Calculated properties

A surface Ta atom (bonded to 4 N, and to N of the adsorbate; 0.5 Å below the adsorbate-free surface's top heavy atom) beside intact adsorbed HfCp(NMe2)3 on clean c-TaN(100) with a distorted structure (adsorbed at an areal density of 0.65/nm²) was studied in RPBE ΔSCF on r²SCAN+rVV10 geometries (remark: its lab check passed, but had no case like this; the thin slab distorts; the surface is metastable, as it has a lower form; the slab is probably too thin, so it may be 0.4 eV off; a bond of the surface opens), where its core-level Ta 4f7/2 binding-energy shift (relative to the substrate's own line) equals -0.64 eV.

W on Hf's site next to a vacancy of Hf in monoclinic HfO2 (space group P21/c) (in its lowest form at each charge) was studied in DFT-HSE06 (remark: not checked against measurements), where its relaxation volume (charge -3, Fermi level at the valence band top) equals 2.0 Å³ and its relaxation volume (charge -3, Fermi level at the conduction band bottom) equals 1.8 Å³.

Within LAK on r²SCAN geometries, an O atom (bonded to 2 Ga and 1 Zn; 1.71 Å from the defect) at interstitial H (charge +1; as a hydroxyl; nearest metals Ga at 2.2 Å, Zn at 2.4 Å, Zn at 2.5 Å, Zn at 2.6 Å and Ga at 2.7 Å) in amorphous gallium zinc oxide with an atomic Ga:Zn ratio of 1:1 (remark: such values missed their lab check; a learned potential made the glass) is found to have a quadrupole coupling C_Q of ¹⁷O of 4.00 MHz.

Within r²SCAN-D4//ωB97X-D3(BJ), the gas-phase dissociative ionization e⁻ + AlCl2(hfac) → AlCl(hfac) + Cl⁺ + 2 e⁻ (hfac: hexafluoroacetylacetonato) (remark: not checked against measurements) is found to have a thermochemical threshold energy at 0 K of 17.53 eV.

Within PBE0-D3(BJ) on r²SCAN+rVV10 geometries, the reaction Si-O + H2O → Si-OH + H-O of one molecule with one Si-O bond in amorphous phase of Al2SiO5 (single typical site: bond length 1.6 Å, Si under attack with 4 O neighbors, departing O with 2 Si neighbors and a bond angle of 137°) (remark: the same calculation in r2SCAN+rVV10 missed its lab check on reaction energies; a learned potential made the glass; other bonds change too; the search is unsure in glasses with a metal; the attacked bond doesn't fully break) is found to have a reaction energy (from the free gas and the empty glass, negative if favourable) of 0.83 eV.

the unimolecular decomposition SiH3(NCO)⁻ → NCO + SiH3⁻ in vacuum was studied in ωB97M-V//ωB97X-D3(BJ) (remark: not checked against measurements; the ion is at best metastable), where its dissociation energy at 0 K equals 3.15 eV.

A C atom (in a molecule with no bond to the surface; bonded to 2 H, C and S) of intact adsorbed HexSH on amorphous SiO2 with 4.1 OH per nm² (coverage 0.69 per nm²) was studied in HSE06 ΔSCF on r²SCAN+rVV10 geometries (remark: its lab check passed, but had no case like this; one small patch, and a learned potential made the glass; the surface is metastable, as it has a lower form), where its core-level C 1s binding energy (from the vacuum level of the adsorbate-free surface, calibrated to one measured line) equals 291.11 eV.

Hydrogen in an interstitial position in ordered Hf0.5Zr0.5O2 (space group Pc, No. 7) (total magnetic moment 0 μB for q = +1 and 1 μB for q = 0) was studied in DD-r²SCAN (remark: one charge is never the lowest (negative U); the host also self-traps holes; such values missed their lab check), where its vertical emission energy if radiative (hole capture at charge 0) equals 4.37 eV.